{"formula": "tetragonal Al2CS", "sg": "I-42d, no. 122", "case": "bands: hse06, direction: fastest, kelvin: 300, field: 100, length: 50", "xc": "ensemble Monte Carlo (on r²SCAN's valleys corrected by HSE06)", "electron mobility along the field by Monte Carlo [cm²/(V s)]": 690}